Computed values

Formula, Symmetry, Case, Theory, Remark, Result
ZrTi2O, Cmmm, "r2SCAN-relaxed structure, c < a < b", HSE06 + Boltzmann transport with a constant mean free path, the same calculation in r2SCAN missed its lab check; the mean Hall coefficient's sign depends on the scattering that is assumed, "ordinary Hall coefficient for B ∥ a and ωcτ ≪ 1 at 295 K (RH < 0 for electrons) -0.556 ×10⁻¹⁰ m³/C; ordinary low-field Hall coefficient RH for B ∥ b at 295 K (negative for electrons) 1.12 ×10⁻¹⁰ m³/C; low-field ordinary Hall coefficient RH at 295 K for B ∥ c -2.85 ×10⁻¹⁰ m³/C; low-field ordinary Hall constant at 295 K, averaged over field directions (positive if hole-like) -0.761 ×10⁻¹⁰ m³/C"
"(2×2)-O/Ru(0001) (0.25 ML, hcp hollow)", -, "F atom (bonded to Ru of the surface; one of 3 alike) of reacted ClF3 (split into Cl (on Ru) and 3 × F (on Ru)), coverage 0.99 × 10¹⁴ cm⁻²", RPBE ΔSCF on r2SCAN+rVV10 geometries, "its lab check passed, but had no case like this; other products may be lower", binding energy Eb of the fluorine 1s level with respect to the Fermi energy after calibration to one experimental line 682.08 eV
free pair of neutral fluorine and iridium atoms, -, lowest-energy spin-unrestricted solution found, scalar-relativistic r2SCAN, -, ⟨S²⟩ value at R = 0.2 Å 0.00; ⟨S²⟩ value at R = 0.25 Å 0.00; ⟨S²⟩ value at R = 0.3 Å 2.01; ⟨S²⟩ value at R = 0.35 Å 2.01; ⟨S²⟩ value at R = 0.4 Å 2.01; ⟨S²⟩ value at R = 0.45 Å 2.01
vapor-phase oxidative addition (OA) step Ru(CO)3 + SiH2Cl2 → RuH(SiHCl2)(CO)3, -, -, ωB97X-D3(BJ), -, ΔS of reaction at 1 bar and 298 K -179.0 J/(mol K); zero-point energy correction to the reaction enthalpy 3.0 kJ mol⁻¹
the gas-phase dissociation In(C5Me5)Me2⁻ (rearranged) → InMe2 + C5Me5⁻, -, -, ωB97M-V//ωB97X-D3(BJ), not checked against measurements, energy of dissociation at 0 K 1.53 eV
α-cristobalite SiO2(101) with 4.9 single silanols per nm², -, "O atom (in a molecule with no bond to the surface; bonded to H and O; accepting an H bond from O) of intact adsorbed H2O2, coverage 0.61 per nm²", r2SCAN on r2SCAN+rVV10 geometries, -, Q_Bader of O (ground state) -0.66 e
"hydroxylated α-Al2O3(0001), with 15.3 bridging OH per nm²", -, "surface O atom (bonded to 2 Al, and to Al of the adsorbate; accepting an H bond from O; 0.1 Å above the adsorbate-free surface's top heavy atom) beside the adsorbed product of the step O-H* + AlEt3 → O-AlEt2* + C2H6, coverage 0.73 per nm²", HSE06 ΔSCF on r2SCAN+rVV10 geometries, "its lab check passed, but had no case like this; the product may have lower forms", "O 1s core ionization energy (relative to the vacuum level of the surface with no adsorbate, calibrated using one experimental peak) 533.96 eV; XPS chemical shift of O 1s from the substrate component -0.19 eV"
a-In–Ga–Zn–O with cation ratio In:Ga:Zn = 1:1:2, -, nearest metal to an H on metal at an O vacancy holding one H (charge -1; with two electrons trapped on metals), HSE06 ΔSCF on r2SCAN geometries, not checked against measurements; a learned potential made the glass; most sites may ionize in a larger cell; most sites include a lasting rearrangement of the glass; most sites are probably less stable than at charge +1, 1σ scatter in ΔEB(Zn 2p) over 7 sites where the atom is Zn 0.33 eV
diamond-cubic Ge, Fd-3m, "Ru on Ge's site, at the measured lattice, charge 0, atom: Ge with 1 Ru at 2.37 Å and 3 Ge at 2.46 to 2.47 Å, 2.4 Å from the defect", r2SCAN meta-GGA, -, QTAIM atomic charge of Ge in the ground state 0.08 e; defect-induced change in the Bader charge on germanium 0.08 e
am-InGaZnO4, -, "In atom (bonded to 6 O; 3.54 Å from the defect) at interstitial H (charge -1; as a hydroxyl; nearest metals Zn at 2.4 Å, Ga at 2.6 Å, In at 2.6 Å, In at 2.9 Å and Zn at 3.2 Å)", LAK on r2SCAN geometries, "such values missed their lab check, which had only other elements; a learned potential made the glass; it may ionize in a larger cell; metals trap two of the electrons, and in HSE06 such forms are almost never as stable as charge +1; includes a lasting rearrangement of the glass", quadrupole coupling constant C_Q of ¹¹⁵In -154 MHz
P-doped 3C-SiC (F-43m) with 3.7% of the Si sites substituted (1.8×10²¹ cm⁻³), -, "without spin-orbit coupling, periodic arrangement of neutral dopant atoms, undoped bulk r2SCAN cell dimensions", TASK on r2SCAN geometries, not checked against measurements, "scattering potential of the dopant for conduction electrons (product of cell volume and r.m.s. matrix element, wave vector change 0.96 Å⁻¹, 0.89 eV from the band edge) 24 eV Å³"
Ag substituting for Al at the Σ3 (112)[1-10] symmetric tilt grain boundary in RuAl with the CsCl structure, -, 0.87 nm² per solute atom, r2SCAN meta-GGA, "not checked against measurements; a lower, rearranged form isn't counted; the host has moments that may be an artifact", "segregation energy at the most stable site, relative to a substitutional site in bulk RuAl (negative = favorable segregation) -0.63 eV"